crystal; case; method; remark; result
N₂H₄* → NH₂NH* + H* on Ru(0001) precovered with 1.3 hfac nm⁻²; 1.59 nm² cell, hfac: hexafluoroacetylacetonate; harmonic transition-state theory on optB88-vdW//rev-vdW-DF2; "the same calculation in rev-vdW-DF2 missed its lab check on clean surfaces' barriers; any barrier to entering the layer is left out"; common logarithm of the reaction probability per surface collision from the gas phase at 300 °C, layer blocking not included 0.0
Rh(acac)(CO)₂(a) → Rh(CO)₂(a) + acac(a) on Al-covered Rh(111), 11.4 Al per nm²; 1.57 nm² cell, acac: acetylacetonate; harmonic transition-state theory on rev-vdW-DF2; "this method missed its lab check on clean surfaces' barriers; the layer has a lower arrangement that the search missed; the barrier may be far too high, as the path may not begin at the reactant's lowest pose; the surface itself rearranges; the layer rearranges into a higher form than its reference, and a lower one may exist; the search may have missed a lower arrangement of the layer; may be too fast, as any rise to the separated fragments isn't counted"; log10 γ at 300 °C, γ = reaction probability per gas-surface collision 0.0
Mo(acac)3* ⟶ Mo(CH₃C(O)CC(CH₃)O)(acac)2* + H* over Mo(110) at a precoverage of 4.6 CH₃ nm⁻²; 1.75 nm² cell, acac: acetylacetonate; harmonic transition-state theory on RPBE//rev-vdW-DF2; "any barrier to entering the layer is left out; may be too fast, as any rise to the separated fragments isn't counted"; common logarithm of the reaction probability per surface collision from the gas phase at 300 °C, layer blocking not included -33.9